First-principles data

hydroxylated α-cristobalite SiO<sub>2</sub>(101) (single silanols, 4.9 OH/nm²), C atom (in a molecule with no bond to the surface; bonded to 3 H and Si; one of 3 alike) of intact adsorbed SiMe3(NMe2), surface coverage 0.61 nm⁻²
functional: r2SCAN+rVV10
bond length C-H: 1.09 Å
bond length C-Si: 1.86 Å
height above the adsorbate-free surface's top heavy atom: 1.9 Å

clean monoclinic HfO<sub>2</sub>(001) surface, C atom (in CH3O; bonded to 3 H and O) of reacted MeOH (split into CH3O (on Hf) and H (on O)), surface coverage 0.95 nm⁻²
functional: r2SCAN+rVV10
remark: the surface is metastable, as it has a lower form; other products may be lower
bond length C-H: 1.09 Å
bond length C-O: 1.42 Å
height above the adsorbate-free surface's top heavy atom: 1.9 Å